Simulation summary

## Al1 F6 Li1 Sr1 (P-31c), positive charge carriers (holes)
r2SCAN+SOC results
remark: The holes are so heavy that they may hop rather than move in bands, which the calculation assumes
thermopower S with 1e+18 carriers/cm³ at 600 K: 940 μV/K
thermopower S with 1e+19 carriers/cm³ at 600 K: 742 μV/K
thermopower S with 1e+20 carriers/cm³ at 600 K: 544 μV/K
thermopower S with 1e+21 carriers/cm³ at 600 K: 346 μV/K

## Be1 Hg1 S2 (Cm)
DFT (r2SCAN) results
C11: 132 GPa
C12: 35.3 GPa
C13: 53.8 GPa
C22: 113 GPa
C23: 58.2 GPa
C33: 137 GPa